When CrBa2S4 in Pnma (double counting: following, kelvin: 600) is calculated with r²SCAN+DMFT at 600 K, paramagnetic, the largest persistent on-site moment along one axis in the paramagnetic DMFT solution is 1.94 μ_B and the maximum root-mean-square z component of the instantaneous local moment in DMFT is 2.42 μ_B.
When Ir2Ba7O12 in R32 (double counting: following, kelvin: 600) is calculated with r²SCAN+DMFT at 600 K, paramagnetic, the largest persistent on-site moment along one axis in the paramagnetic DMFT solution is 1.42 μ_B.